First-principles data

Ni₃Be₂Zn (#123) / DFT (r2SCAN) / density ρ 7.46 g/cm³ / energy relative to competing phases 2 meV/atom / atomisation energy per atom 4.23 eV/atom / electronic DOS g(EF) 0.30 per eV per atom
Th₂RuN₂ (#139) / DFT-PBEsol / density ρ 12.18 g/cm³ / electronic DOS g(EF) 0.28 per eV per atom
Li₂HgCl₄ (#121) / r²SCAN+rVV10 / density ρ 3.58 g/cm³ / atomisation energy per atom 2.84 eV/atom
YCuAl₃ (#107) / DFT (r2SCAN) / density ρ 4.30 g/cm³ / energy relative to competing phases -8 meV/atom / atomisation energy per atom 4.25 eV/atom / electronic DOS g(EF) 0.26 per eV per atom
Mg₆CuHg₄ (#72) / DFT (r2SCAN) / density ρ 7.40 g/cm³ / atomisation energy per atom 1.59 eV/atom / electronic DOS g(EF) 0.321 per eV per atom
HgIn (#166) / r²SCAN+rVV10 / density ρ 10.54 g/cm³ / energy relative to competing phases -9 meV/atom / atomisation energy per atom 1.72 eV/atom / electronic DOS g(EF) 0.41 per eV per atom
RbSbBr₄ (#52) / r²SCAN+rVV10 / density ρ 4.03 g/cm³ / atomisation energy per atom 2.71 eV/atom
AlSbI₅ (#12) / r²SCAN+D4 / density ρ 4.32 g/cm³ / energy relative to competing phases 40 meV/atom
Ba₂PtI₂ (#166) / r²SCAN+rVV10 / density ρ 5.72 g/cm³ / atomisation energy per atom 4.12 eV/atom
orthorhombic BaI2 (Pnma) / r²SCAN+rVV10 / density ρ 5.19 g/cm³ / energy relative to competing phases -304 meV/atom / atomisation energy per atom 3.81 eV/atom [experiment: density = 5.15 g/cm³ (orthorhombic, 298 K), cohesive energy = 3.55 eV per atom (heats of formation)]
BaMg₂CoH₈ (#47) / r²SCAN+rVV10 / density ρ 3.30 g/cm³ / atomisation energy per atom 2.84 eV/atom / electronic DOS g(EF) 0.146 per eV per atom
RbInSi₂S₆ (#145) / r²SCAN+rVV10 / density ρ 3.03 g/cm³ / energy relative to competing phases 8 meV/atom / atomisation energy per atom 4.13 eV/atom
TlLuS₂ (#166) / r²SCAN+rVV10 / density ρ 7.49 g/cm³ / energy relative to competing phases -44 meV/atom / atomisation energy per atom 4.96 eV/atom
calcium thiocyanate (Ca(SCN)₂) (#115) / DFT (r2SCAN) / density ρ 2.01 g/cm³ / energy relative to competing phases 280 meV/atom / atomisation energy per atom 5.11 eV/atom
sodium tetrafluoroaurate (NaAuF₄) (#140) / DFT (r2SCAN) / density ρ 5.98 g/cm³ / energy relative to competing phases -98 meV/atom / atomisation energy per atom 3.25 eV/atom [experiment: density = 5.88 g/cm³ (KBrF4 type, powder, X-ray density)]
SrPdAsP (#38) / r²SCAN+rVV10 / density ρ 5.49 g/cm³ / atomisation energy per atom 4.17 eV/atom / electronic DOS g(EF) 0.162 per eV per atom